First-principles data

| compound | symmetry | case | method | conduction band minimum below the vacuum level [eV] |
|---|---|---|---|---|
| HgZn2S3 | R3m | (11-20) surface, 5.8 Å film | WC | 3.80 |